Calculated properties

Q: What does HSE06 give for trigonal BaCa$_2$MgSn$_2$O$_8$ [No. 147]?
A: The calculated band-gap energy is 4.36 eV.

Q: What does LDA give for monoclinic La$_4$Te$_2$SeS [No. 10] (remark: doubtful: it includes the strain energy of another functional's geometry)?
A: The ΔE$_f$ is -1.88 eV per atom.

Task: estimate the r²SCAN result for a neutral La vacancy in La2Ir4AlSn3 [P-4m2] (30-atom cell, from the pure elements).
Answer: energy of formation 4.43 eV

Task: estimate the r2SCAN+D3(BJ) result for Ge substituting for Sb (3-fold site) in stibnite Sb2S3 [Pnma] (1 in 16).
Answer: net spin magnetic moment per cell 1 μB and largest single-site spin moment (m$_{max}$) 0.216 μB

Task: estimate the optB88-vdW result for neutral interstitial barium (Ba$_\text{i}$) in rhombohedral Ba$_2$BiNbO$_6$ [No. 146] (30-site supercell, all Δμ = 0 relative to the elemental phases) (remark: doubtful: it includes the strain energy of another functional's geometry).
Answer: energy of formation 1.74 eV

Q: What does MACE-MPA-0 (machine-learned potential) give for hexagonal Sc$_4$ZnN$_3$ [No. 194]?
A: The ΔE$_f$ is -1.52 eV per atom.

Task: estimate the HSE06 result for the neutral selenium vacancy (VSe) (site 6 of 7) in monoclinic Cd$_7$HgSe$_7$Te [No. 8] (simulation box of 32 atoms).
Answer: calculated largest E$_g$ near the Fermi energy 1.435 eV and calculated electronic gap between occupied and empty levels 1.435 eV

Task: estimate the LDA result for tetragonal La$_4$Ge$_2$As [No. 122].
Answer: N(E) within ~0.4 eV of E$_F$ 0.693 states/eV per atom

Q: What does r²SCAN give for In substituting for Ge (next to 4 Sn) in Sn5Ge7 [P3] (1 in 21)?
A: The N(E) within ~0.4 eV of E$_F$ is 0.120 states/eV per atom.

Q: What does EAM (force field) give for orthorhombic Ni$_5$Cu$_3$Au [No. 44]?
A: The bulk modulus B$_0$ is 138 GPa.

Task: estimate the r2SCAN+SOC result for the monoclinic Cd$_4$SSe$_3$ (010) surface [No. 12] (t$_{film}$ = 9.8 Å) (remark: doubtful: it includes the strain energy of another functional's geometry).
Answer: surface energy γ 0.67 J/m2

Q: What does r²SCAN give for the neutral carbon interstitial (C$_\text{i}$) in hexagonal VWRh$_6$ [No. 187] (24-site supercell, all Δμ = 0 relative to the elemental phases)?
A: The energy of formation is 1.72 eV.